First-principles data

We ran PET-MAD-S 1.6 (machine-learned potential) on Sc3MgAg2 in P4/mmm (remark: without LO-TO splitting) and found that its highest optical phonon frequency at Γ is 262 cm⁻¹.

When Ca2ZnNi2 in Immm is calculated with HSE06 (remark: without LO-TO splitting), the highest optical phonon frequency at Γ is 209 cm⁻¹.